Within LDA on r2SCAN+rVV10 geometries, a Pca2_1 HfO2 (100) slab in vacuum (6 cation layers) (polar axis c, 1×2 cell, bare, doped with 1 Si for Hf per 51 Å² cell, dopants in the outermost cation layer) (remark: the same calculation in r2SCAN+rVV10 missed its lab check; the doped film is only metastable; includes the doped film's leaving its phase with the dopants in the middle) is found to have a Si segregation energy relative to the slab centre (negative if favourable) of -0.083 eV per Si. Within r2SCAN on r2SCAN+rVV10 geometries, a free-standing (111) film of 6 cation layers cut from polar orthorhombic (Pca21) Hf0.5Zr0.5O2 (polar axis c, Hf and Zr in alternate planes, 1×2 cell, with 2 × (OH⁻ added on the positive face and H⁺ added on the negative face), doped with 1 Si for Hf per 91 Å² cell, dopants in the outermost cation layer at the polarization's positive face) (remark: the same calculation in r2SCAN+rVV10 missed its lab check; includes a lasting rearrangement of the host) is found to have a Si segregation energy relative to the slab centre (negative if favourable) of -1.554 eV per Si.